vdW-DF-cx gives the indium orthotantalate (001) surface [No. 12] (13.2 Å film) an ionization energy of 8.41 eV. r2SCAN+D3(BJ) gives a sheet of HfZrSSe3 [Cm] (1 layer) an ionization energy of 6.08 eV. MS0 gives the Au1 Rb1 S2 Se1 (110) surface [No. 15] (10.9 Å film) an ionization energy of 5.49 eV. HSE06 predicts that the As1 In5 Sb4 (100) surface [No. 82] (15.2 Å film) has an ionization energy of 4.53 eV. SCAN gives the Mg2 Se1 Te1 (112̄0) surface [No. 166] (12.1 Å film) an ionization energy of 5.08 eV. r2SCAN+rVV10 predicts that the Mg3 S1 Se2 (010) surface [No. 9] (12.4 Å film) has an ionization energy of 6.42 eV. PBEsol gives the (110) surface of CdHgTe2 [I-42d] (13.8 Å film) an ionization energy of 5.03 eV. HSEsol gives the Al1 Ga4 P5 (112̄0) surface [No. 160] (7.7 Å film) an ionization energy of 5.93 eV. HSE06 predicts that a nanosheet of S1 Se1 Sn1 has an ionization energy of 6.74 eV. HSE06 gives the Cs3 F1 H2 (001) surface [No. 71] (13.0 Å film) an ionization energy of 3.57 eV. LDA gives a nanosheet of Ga1 In1 Se2 [No. 156] (3 layers) (remark: doubtful) an ionization energy of 5.53 eV. PBEsol predicts that the I5 Na4 Rb1 (010) surface [No. 12] (6.9 Å film) has an ionization energy of 5.29 eV. HSE06+D3 gives a nanosheet of Cl2 O4 Sr1 [No. 68] (1 layer) an ionization energy of 5.72 eV. rVV10 predicts that a nanosheet of B2 O9 S2 [No. 5] (3 layers) has an ionization energy of 9.52 eV. PBEsol+D3(BJ) predicts that a sheet of ZnTe [R-3m] (1 layer) has an ionization energy of 5.12 eV. In experiments on ZnTe (F-43m), the ionisation energy is 5.79 eV. PBEsol gives the Ba1 K1 Sb1 (112̄0) surface [No. 194] (6.0 Å film) an ionization energy of 2.42 eV. rVV10 predicts that a sheet of Mg2VI6 [C2/m] (2 layers) has an ionization energy of 4.90 eV. HSE06 gives the (010) surface of TlF [Pmmn] (4.4 Å film) an ionization energy of 6.72 eV. BEEF-vdW gives the (100) surface of Cs2RhF4Cl2 [I4/mmm] (13.8 Å film) an ionization energy of 6.45 eV. optB86b-vdW predicts that a (11-20) film of ZnAlPS (about 13 Å thick (on the ordered crystal's own axes)) has an ionization energy of 5.96 eV. mTASK gives the H4 N2 Sr1 (110) surface [No. 141] (7.7 Å film) an ionization energy of 4.35 eV. r2SCAN+D3(BJ)-ATM gives the Sn1 Te4 Y2 (001) surface [No. 12] (13.5 Å film) an ionization energy of 5.16 eV. r2SCAN+rVV10 predicts that the (010) surface of Mg2C3 [C2/m] (9.3 Å film) has an ionization energy of 4.35 eV. r2SCAN+D3(BJ) predicts that a nanosheet of Br6 Ga2 Ra1 [No. 146] (2 layers) (remark: doubtful) has an ionization energy of 7.02 eV. HSE06@PBE predicts that a nanosheet of Hf1 S6 Sn2 [No. 12] (2 layers) has an ionization energy of 7.20 eV. HSE06+D3(BJ) gives a nanosheet of Br1 Cl1 Zr1 [No. 160] (3 layers) (remark: doubtful) an ionization energy of 4.36 eV. TASK gives the (100) surface of MgHg2Te3 [Imm2] (9.2 Å film) an ionization energy of 5.47 eV. LDA gives the Bi2 Co2 Sc1 Ta1 (100) surface [No. 31] (6.4 Å film) an ionization energy of 4.36 eV. r2SCAN predicts that the Ca1 Cl1 N1 Sr1 (112̄0) surface [No. 160] (7.5 Å film) has an ionization energy of 2.64 eV. PBEsol+D3(BJ) gives the (111) surface of antifluorite Mg2Ge [Fm-3m] (7.4 Å film) an ionization energy of 3.41 eV. LDA predicts that the (101) surface of BaIn2Te4 [P4/nbm] (5.4 Å film) has an ionization energy of 5.21 eV. r2SCAN+rVV10 gives the bismuth manganese trioxide (001) surface [No. 62] (5.4 Å film) an ionization energy of 4.25 eV.